Cs2LiYI6 in Fm-3m; DFT-HSE06; V/N 43.6 Å3/atom
Pd3Pt5Ag in Imm2; EAM (force field); bulk modulus K 256 GPa
W2NbAl in P42/mmc; PET-OMAD-S (machine-learned potential); V/N 15.7 Å3/atom
HfScZn2 in Fm-3m; DFT-HSE06; ΔHf -0.26 eV atom⁻¹
AgTi5 in P-6m2; PET-MAD-S 1.6 (machine-learned potential); bulk modulus K 97 GPa
CaZrBi2 in C2/m; DFT-HSE06; D(E) averaged from about 0.4 eV below to about 0.4 eV above EF 0.207 states/eV per atom
In2Ga2PAs3 in R3m, (10-10) biaxial strain, ε = +3%; DFT-r2SCAN; cell length c 41.88 Å; density 4.995 g/cm3; ⟨dNN⟩ 2.517 Å; shortest In–neighbor distance in the first coordination shell 2.602 Å; maximum distance from In to its first-shell neighbors 2.701 Å; strain along the (10-10) plane normal -1.869 %
IrO3 in P6322; LDA+U; V/N 10.3 Å3/atom
SrThI6 in R-3; PET-MAD-S 1.6 (machine-learned potential); Hill shear modulus 6.20 GPa; Hill-averaged Young's modulus 15.26 GPa; C11 16.46 GPa; C12 3.11 GPa; C13 6.60 GPa; C33 21.82 GPa
LaCo2Ge2 in I4/mmm; DFT-HSE06; D(E) averaged from about 0.2 eV below to about 0.2 eV above EF 0.267 states/eV per atom
LiBa4CuC2O10 in I-42m; DFT-r2SCAN; lowest zone-center optical phonon frequency (negative if imaginary) 61.64 1/cm; relative permittivity εr (electronic contribution, averaged over directions) 3.652; mean long-wavelength refractive index 1.911
KNa3N4Cl2 in Cm; PET-MAD-S 1.6 (machine-learned potential); V/N 18.4 Å3/atom
Ta10CoCu in C2/m; DFT-HSE06; V/N 17.1 Å3/atom
TaZrSi4 in Cm; WC; calculated VBM–CBM gap 0.00 eV
MgCd4S2Se3 in R3m; DFT-PBEsol; V/N 26.3 Å3/atom
TaZnAl2 in I4/mmm; SevenNet-l3i5 (machine-learned potential); ΔHf -0.21 eV atom⁻¹
Na2H6GeO6 in R-3; SevenNet-l3i5 (machine-learned potential) (remark: doubtful: it relaxed to a cell whose proportions differ from the given one's by over 8%; without LO-TO splitting); highest-frequency Γ mode without LO–TO splitting 3431 1/cm
Y2TiMoO8 in I-4; DFT-r2SCAN; lowest zone-center optical phonon frequency (negative if imaginary) 105.6 1/cm
CsRbK2OI2 in I4mm; DFT (LDA); bulk modulus K 18 GPa
NaIBr2 in P63/mmc; DFT (LDA); ΔHf -1.23 eV atom⁻¹
laitakarite (Bi4Se2S); HSE06+D3(BJ); V/N 28.0 Å3/atom
ScHfCuZn in P4mm; AM05; ΔHf -0.21 eV atom⁻¹
In2SnSe in I-42d; r2SCAN+rVV10; V/N 32.6 Å3/atom
KCd2InSe2S2 in Fmm2; DFT-r2SCAN; ε(0) 9.4